Simulation summary

Q: What does PBEsol give for MgCrB4 (Pbam)?
A: The density is 3.80 g/cm³, the energy above competing phases is 26 meV/atom and the states at Fermi level is 0.09 per eV per atom.

Q: What does r2SCAN, with independent particles give for tetragonal Mn2NdSi2 (No. 139)?
A: The film's extinction coefficient k at 193 nm is 2.06, the film's refractive index n at 193 nm is 1.74 and the thickness for an optical density of 3 at 193 nm is 52 nm.

Task: estimate the r2SCAN result for tetragonal Mg3Y2 (No. 139).
Answer: bulk modulus 44 GPa

Q: What does an independent-particle absorption spectrum (r2SCAN+rVV10, shifted to G0W0's gap) give for Mg2ZnS3 (Cmc21)?
A: The Abbe number is 30.0, the photon energy at which absorption reaches 1 per μm is 5.01 eV, the long-wave birefringence by independent particles is 0.014, the spread of the onset of absorption between polarisations is 0.06 eV, the long-wave refractive index by independent particles is 2.00 and the electronic permittivity by independent particles is 4.01.

Task: estimate the r2SCAN result for tetragonal Pb2Mg2Ba (No. 129).
Answer: phonon-limited resistivity at 300 K along the best direction 15.72 μΩ cm

Task: estimate the r2SCAN result for tetragonal Mo2GdBaN5 (No. 123) (remark: the magnetic order is undecided).
Answer: net moment 0.72 μB per atom

Q: What does r2SCAN give for the (312) surface plane of tetragonal Mo7Ti (No. 123)?
A: The work function is 3.96 eV.

Q: What does r2SCAN+rVV10 give for hexagonal InAu4Sb3 (No. 187)?
A: The shear modulus is 22 GPa and the Young's modulus is 61 GPa.

Q: What does r2SCAN give for rhombohedral TaZr3N2 (No. 166)?
A: The net moment is 0.00 μB per atom.

Task: estimate the r2SCAN result for MgCr2V2Se8 (Imm2).
Answer: volume 21.8 Å³ per atom

Q: What does r2SCAN give for hexagonal NdScO3 (neodymium scandate) (No. 185)?
A: The bulk modulus is 153 GPa.

Task: estimate the HSE06 result for orthorhombic InLiNa2P2 (No. 72).
Answer: static permittivity 18.6

Task: estimate the r2SCAN+rVV10 with the gap of HSE06, with independent particles result for cubic MgLiNaGe (No. 216).
Answer: film's extinction coefficient k at 248 nm 2.85 and film's refractive index n at 248 nm 0.90

Q: What does HSE06 give for RhSbSe (P213)?
A: The highest vibration at Γ, without the longitudinal shift, in HSE06 is 258 cm⁻¹, the scattering efficiency of the strongest Raman line between 150 and 450 cm⁻¹ in HSE06 is 4400.9 10⁻⁹ per cm and steradian, the scattering efficiency of all the Raman lines between 150 and 450 cm⁻¹, longitudinal ones aside, in HSE06 is 9478.4 10⁻⁹ per cm and steradian, the share of the strongest Raman line between 150 and 450 cm⁻¹ in the spectrum's area, in HSE06 is 36 % and the strongest Raman line between 150 and 450 cm⁻¹ in HSE06 is 222 cm⁻¹.

Task: estimate the r2SCAN result for hexagonal ordered Hf0.125Zr0.875 (No. 187).
Answer: volume 23.4 Å³ per atom

Q: What does r2SCAN give for orthorhombic AuSrBaN (No. 63)?
A: The shear modulus is 19 GPa and the Young's modulus is 50 GPa.

Q: What does r2SCAN+rVV10 give for orthorhombic Sc2SiSe (No. 63)?
A: The energy of formation is -1.40 eV per atom.

Q: What does DD-RSH-CAM with spin-orbit coupling give for cadmoselite (cadmium selenide)?
A: The calculated band gap is 1.97 eV.
Experimentally, it has a band gap of 1.8 eV (0 K).

Q: What does r2SCAN give for the (201) surface of Hf2ZrN4 (Pnma) (remark: perhaps lowered by a distortion)?
A: The surface energy is 1.80 J/m².

Q: What does r2SCAN give for Sr2ScMoO6 (P21/c)?
A: The volume is 12.9 Å³ per atom.

Q: What does r2SCAN give for Li2BaMg10 (Fmmm)?
A: The calculated band gap is 0.00 eV.

Task: estimate the r2SCAN result for the (01-15) surface plane of rhombohedral Ru4Ti3Si (No. 166).
Answer: surface energy 2.95 J/m²

Task: estimate the r2SCAN result for ScTiO (P4/nmm).
Answer: largest atomic moment 0.60 μB, magnetisation 0.00 T, size of the spin polarisation at Fermi level 0.00 % and lead of parallel spins over the best other order -32 meV per magnetic atom

Task: estimate the r2SCAN result for tetragonal Ta2Ca3O8 (No. 88).
Answer: free path beyond which half of the heat is carried at 300 K by the Boltzmann equation in r2SCAN 18.6 nm and share of the heat-carrying phonons' scattering that is by four-phonon collisions at 300 K by the Boltzmann equation in r2SCAN 5.5 %

Task: estimate the r2SCAN result for monoclinic ordered Zr0.5Ti2.5N2 (No. 12).
Answer: bulk modulus 212 GPa

Q: What does r2SCAN+rVV10 give for tetragonal ordered Mg0.5Hg0.5Se (No. 122)?
A: The density is 5.79 g/cm³, the energy above competing phases is 36 meV/atom and the cohesive energy is 2.82 eV/atom.

Task: estimate the strained cells' levels (r2SCAN, without spin-orbit coupling) result for Sr3In2P4 (Pnnm).
Answer: holes' deformation potential 2.4 eV

Task: estimate the r2SCAN result for orthorhombic Pt3MgO6 (No. 65).
Answer: calculated least direct gap 0.56 eV

Task: estimate the r2SCAN result for the (111) surface plane of cubic Ga3Dy (No. 221).
Answer: surface energy 0.95 J/m²

Task: estimate the r2SCAN+rVV10 result for Ag2CuSbSe4 (I-42m).
Answer: density 5.88 g/cm³, energy above competing phases 58 meV/atom, cohesive energy 3.14 eV/atom and states at Fermi level 0.12 per eV per atom

Task: estimate the r2SCAN+D4 result for trigonal Bi2Se (No. 164).
Answer: width of the hyperbolic range of photon energy 0.00 eV, chroma C* 6, lightness L* 78, redness a* -1, yellowness b* -6 and share of sunlight that a flat surface absorbs 47 %

Q: What does AMSET without the carriers' screening of phonons (r2SCAN's bands fitted to HSE06's, with spin-orbit coupling) give for Cd2ZnTe3 (Cc)?
A: The share of polar phonons in the pure crystal's scattering of holes at 900 K is 91 %, the ratio of the best axis's peak power factor with holes at 900 K by AMSET to the worst axis's at that doping is 1.1, the peak power factor with holes at 900 K by AMSET along the best axis is 15.3 μW/(cm K²), the conductivity with 10¹⁹ holes per cm³ at 900 K by AMSET is 25 S/cm and the mobility with 10¹⁹ holes per cm³ at 900 K by AMSET is 15 cm²/(V s).